Computed values

When a neutral Pd(i) center in face-centered cubic Pd (27-atom cell, μi = μi(pure element)) is calculated with GFN1-xTB (tight binding), the defect formation enthalpy ΔHf is 3.56 eV.
When Fe3InO6 in R3 is calculated with optB88-vdW, the calculated largest gap near EF is 0.339 eV and the calculated electronic gap between occupied and empty levels is 0.339 eV.
We ran DFT-r2SCAN on Br3FNa4 in Pm-3m (remark: doubtful: the cell and its end members may not have kept one structure) and found that its ΔE_mix vs. Fm-3m NaF and Fm-3m NaBr is 138.5 meV per atom.
When a Se(N) center (site 6 of 6) in Al3GaIn2N6 in P3m1 (16.7% Se doping) is calculated with DFT (LDA) (remark: doubtful), the net magnetic moment of the simulation cell (spin only) is 0.120 μB and the maximum site-projected spin moment is 0.074 μB.